When tetragonal U7Si2P (space group I4mm) is calculated with r²SCAN (remark: the magnetic order is undecided), the maximum on-site magnetic moment is 2.25 μB, the volume magnetization μ_0M is 0.00 T, the absolute spin polarisation at the Fermi level is 0.0 % and the min(E_non-FM) − E_FM is -13 meV per magnetic atom.

We ran PBE+U on orthorhombic LiVPO4 (space group Cmcm) and found that its maximum on-site magnetic moment is 2.26 μB, its volume magnetization μ_0M is 0.00 T and its min(E_non-FM) − E_FM is -75 meV per magnetic atom.